Q: What does PBEsol on HSE06 geometries give for the C(O)–Ge(Zr) pair in monoclinic zirconia (charge +1, spin 1/2, on the O site with 4 Zr at a mean 2.21 Å, about C1 symmetry, nucleus: Zr with 7 O at 2.01 to 2.43 Å, 3.39 Å from the atom with the most spin) (remark: this charge is never the stable one)?
A: The quadrupolar coupling constant of ⁹¹Zr is -39.0 MHz and the site spin magnetisation (Voronoi-cell integration) is 0.009 electrons.